DFT results

formula & system & theory & remark & result \\
\hline
Al substituting for Ga together with added F near the amorphous SiO$_2$/amorphous InGaZnO$_4$ interface (structural model 2) & 2.3 Å into the a-InGaZnO$_4$ from interface 1 & HISS & one site in one model; includes a wider rearrangement of the stack; its depth differs with its charge; the same calculation in HSE06 missed its lab check & (+2/+1) charge transition level above the VBM of amorphous InGaZnO$_4$ 1.50 eV \\
V_O with added N near the a-Al$_2$O$_3$/a-InGaZnO$_4$ interface & 0.2 Å into the a-InGaZnO$_4$ from interface 1 & TASK & one site in one model; a metastable level in HSE06; includes a wider rearrangement of the stack; the same calculation in HSE06 missed its lab check & (+3/+2) charge transition level above the VBM of amorphous InGaZnO$_4$ 1.15 eV; (+2/+1) charge transition level above the VBM of amorphous InGaZnO$_4$ 1.31 eV \\
V_O with added H near the a-HfO$_2$/a-InGaZnO$_4$ interface & 1.0 Å into the a-InGaZnO$_4$ from interface 1 & HISS & one site in one model; one charge is only metastable; the passivant doesn't stay bonded at the defect; includes a wider rearrangement of the stack; its depth differs with its charge; the same calculation in HSE06 missed its lab check & (+1/0) charge transition level above the VBM of amorphous InGaZnO$_4$ 5.02 eV \\